r²SCAN predicts that tetragonal CaMgCu2 [P4/mmm] has a formation enthalpy of -0.02 eV atom⁻¹. HSE06 predicts that orthorhombic TaMoRu2Si2 [Pmm2] (1/1 SL) has an electronic density of states near the Fermi level (within about 0.4 eV) of 0.369 states/eV per atom. HSE06 predicts that trigonal Ag2Au [P-3m1] has an electronic density of states near the Fermi level (within about 0.4 eV) of 0.226 states/eV per atom. optPBE-vdW predicts that cubic Pt6AlGa [Fm-3m] (1/1 SL) has a calculated VBM–CBM gap of 0.00 eV. GGA-PBEsol gives tetragonal CuInSeS [P-4] (2/2 SL) an atomic volume of 22.4 Å³/atom. HSE06 predicts that rhombohedral Ca2Cu3Ga [R-3m] has an electronic density of states near the Fermi level (within about 0.4 eV) of 0.406 states/eV per atom. r²SCAN predicts that monoclinic HfZrAl3 [C2] (4/4 SL) has a mass per unit volume of 6.384 g/cm3, an avg. NN distance r_NN of 2.720 angstrom, a lattice parameter along the a axis of 13.85 angstrom, a cell parameter along the b axis of 5.526 angstrom, a c-axis lattice parameter of 9.536 angstrom and an angle between the a and c axes of the conventional cell of 90.01 degrees. PET-OMAD-S (machine-learned potential) predicts that tetragonal Sr2Pd4ZnGe3 [P-4m2] has an atomic volume of 19.2 Å³/atom. SevenNet-0 (machine-learned potential) gives monoclinic Sr2CaMgPb2 [P2_1/c] (2/2 SL) an atomic volume of 34.1 Å³/atom. r²SCAN gives Ba2Cu3 [R-3m] a formation enthalpy of 0.07 eV atom⁻¹. LDA gives tetragonal AlInSe2 [P4/mmm] (1/1 SL) a formation enthalpy of -0.42 eV atom⁻¹. MACE-MPA-0 (machine-learned potential) predicts that monoclinic BeHgSiGeAs4 [P2] (2/2 SL) has an atomic volume of 22.7 Å³/atom. mBEEF gives ZnSnAsP [I212121] (1 + 1 superlattice) a conduction-band effective mass of 0.06 m₀. GGA-PBEsol predicts that tetragonal WIr4 [I4/m] has a formation enthalpy of -0.19 eV atom⁻¹. HSE06 gives ZnSiSbAs [C2] (3 + 3 superlattice) a direction-averaged hole mass m_h (harmonic mean) of 0.265 m₀. SOGGA gives TaVIr2 [P4/mmm] (1 + 1 superlattice) a formation enthalpy of -0.55 eV atom⁻¹.